{"formula": "Al3As4Bi2Ga2In", "sg": "Cm", "xc": "hybrid DFT (HSE06)", "theoretical Eg [eV]": 0.24}
{"formula": "Au4Ca2GaIn2Zn", "sg": "C222", "case": "fixed Ba2Au4ZnGaIn2 cell", "xc": "HISS", "average DOS within approximately ±0.2 eV of the Fermi level [states/eV per atom]": 0.439}